First-principles data

HSE06+D3 predicts that an atomically thin sheet of Zr$_{3}$S$_{5}$Te (#157) (number of layers: 1) has a calculated band gap of 1.54 eV. DFT-r2SCAN predicts that Mn$_{2}$TiCrTe$_{6}$ (#146) has a lattice constant a of 7.024 Å and a lattice constant c of 18.35 Å. DFT (LDA) gives the point defect Ga$_\text{Si}$ in Ti$_{3}$FeAl$_{3}$Si$_{2}$ (#157) (1 in every 6 substituted) a density of states within about 0.4 eV of the Fermi level of 0.735 states/eV per atom. PBEsol+DMFT predicts that Fe$_{2}$Pd$_{8}$Sb (#12) has a largest lasting moment of a d shell in the paramagnet of 2.957 μB and a largest instantaneous moment of a d shell of 3.064 μB.